1. PbCu<sub>2</sub>O<sub>2</sub> (C2/c, no. 15), temperature: 300: derived from AMSET without the carriers' screening of phonons (r2SCAN's bands fitted to HSE06's, with spin-orbit coupling), and from the phonons' Boltzmann equation (r2SCAN+U) peak n-type ZT at 900 K with the lattice thermal conductivity scaled from 300 K 0.43
2. RbCuHfS<sub>3</sub> (Cmcm, no. 63), temperature: 300: derived from AMSET without the carriers' screening of phonons (r2SCAN's bands fitted to HSE06's, with spin-orbit coupling), and from the phonons' Boltzmann equation (r2SCAN) peak n-type ZT at 900 K with the lattice thermal conductivity scaled from 300 K 0.61
3. BiInSnGeTe<sub>6</sub> (P-3, no. 147), temperature: 900, bands: hse06, carriers: electrons, doping: 19: derived from AMSET without the carriers' screening of phonons (r2SCAN's bands fitted to HSE06's, with spin-orbit coupling), and from the phonons' Boltzmann equation (r2SCAN+rVV10) peak n-type ZT at 900 K with the lattice thermal conductivity scaled from 300 K 1.46
4. GaPSe4 (P-42c): derived from AMSET without the carriers' screening of phonons (r2SCAN's bands fitted to HSE06's, with spin-orbit coupling), and from the phonons' Boltzmann equation (r2SCAN+rVV10) peak n-type ZT at 900 K with the lattice thermal conductivity scaled from 300 K 0.49
5. cinnabar (HgS) (P3<sub>1</sub>21, no. 152), temperature: 300: derived from AMSET without the carriers' screening of phonons (r2SCAN's bands fitted to HSE06's, with spin-orbit coupling), and from the phonons' Boltzmann equation (r2SCAN+rVV10) peak n-type ZT at 900 K with the lattice thermal conductivity scaled from 300 K 0.93
6. Se2S (C2), temperature: 300: derived from AMSET without the carriers' screening of phonons (r2SCAN's bands fitted to HSE06's, with spin-orbit coupling), and from the phonons' Boltzmann equation (r2SCAN+rVV10) peak n-type ZT at 900 K with the lattice thermal conductivity scaled from 300 K 1.08
7. PbSnTe<sub>2</sub> (R-3m, no. 166): derived from AMSET without the carriers' screening of phonons (r2SCAN's bands fitted to HSE06's, with spin-orbit coupling), and from the phonons' Boltzmann equation (r2SCAN+rVV10) peak n-type ZT at 900 K with the lattice thermal conductivity scaled from 300 K 0.58
8. ZnRh<sub>2</sub>O<sub>4</sub> (Fd-3m, no. 227), temperature: 300: derived from AMSET without the carriers' screening of phonons (r2SCAN's bands fitted to HSE06's, with spin-orbit coupling), and from the phonons' Boltzmann equation (r2SCAN) peak n-type ZT at 900 K with the lattice thermal conductivity scaled from 300 K 0.15
9. Ca<sub>2</sub>BiVO<sub>6</sub> (Cmc2<sub>1</sub>, no. 36): derived from AMSET without the carriers' screening of phonons (r2SCAN's bands fitted to HSE06's, with spin-orbit coupling), and from the phonons' Boltzmann equation (r2SCAN) peak n-type ZT at 900 K with the lattice thermal conductivity scaled from 300 K 0.1
10. MgZnAsBr (P-3m1, no. 164), temperature: 300: derived from AMSET without the carriers' screening of phonons (r2SCAN's bands fitted to HSE06's, with spin-orbit coupling), and from the phonons' Boltzmann equation (r2SCAN+rVV10) peak n-type ZT at 900 K with the lattice thermal conductivity scaled from 300 K 1.27
11. LiTlS (P4/nmm, no. 129), temperature: 900, bands: hse06, carriers: electrons, doping: 19: derived from AMSET without the carriers' screening of phonons (r2SCAN's bands fitted to HSE06's, with spin-orbit coupling), and from the phonons' Boltzmann equation (r2SCAN+rVV10) peak n-type ZT at 900 K with the lattice thermal conductivity scaled from 300 K 1.29
12. MgTe (R-3m), temperature: 300: derived from AMSET without the carriers' screening of phonons (r2SCAN's bands fitted to HSE06's, with spin-orbit coupling), and from the phonons' Boltzmann equation (r2SCAN+rVV10) peak n-type ZT at 900 K with the lattice thermal conductivity scaled from 300 K 0.92
13. TlCuHfS<sub>3</sub> (Pnma, no. 62): derived from AMSET without the carriers' screening of phonons (r2SCAN's bands fitted to HSE06's, with spin-orbit coupling), and from the phonons' Boltzmann equation (r2SCAN) peak n-type ZT at 900 K with the lattice thermal conductivity scaled from 300 K 1.02
14. Pb<sub>3</sub>Te<sub>2</sub>Se (P-3m1, no. 164), temperature: 300: derived from AMSET without the carriers' screening of phonons (r2SCAN's bands fitted to HSE06's, with spin-orbit coupling), and from the phonons' Boltzmann equation (r2SCAN+rVV10) peak n-type ZT at 900 K with the lattice thermal conductivity scaled from 300 K 0.87
15. TlScSe2 (P63/mmc), temperature: 300: derived from AMSET without the carriers' screening of phonons (r2SCAN's bands fitted to HSE06's, with spin-orbit coupling), and from the phonons' Boltzmann equation (r2SCAN) peak n-type ZT at 900 K with the lattice thermal conductivity scaled from 300 K 1.27
16. Hf<sub>4</sub>Zr<sub>6</sub>Rh<sub>9</sub>AuSn<sub>2</sub>Bi<sub>8</sub> (P-4, no. 81), temperature: 300: derived from AMSET without the carriers' screening of phonons (r2SCAN's bands fitted to HSE06's, with spin-orbit coupling), and from the phonons' Boltzmann equation (r2SCAN) peak n-type ZT at 900 K with the lattice thermal conductivity scaled from 300 K 1.03
17. BaLa2ZnS5 (I4/mcm): derived from AMSET without the carriers' screening of phonons (r2SCAN's bands fitted to HSE06's, with spin-orbit coupling), and from the phonons' Boltzmann equation (r2SCAN) peak n-type ZT at 900 K with the lattice thermal conductivity scaled from 300 K 0.31
18. BaCu<sub>2</sub>O<sub>4</sub> (I4<sub>1</sub>/a, no. 88), temperature: 300: derived from AMSET without the carriers' screening of phonons (r2SCAN's bands fitted to HSE06's, with spin-orbit coupling), and from the phonons' Boltzmann equation (r2SCAN) peak n-type ZT at 900 K with the lattice thermal conductivity scaled from 300 K 0.19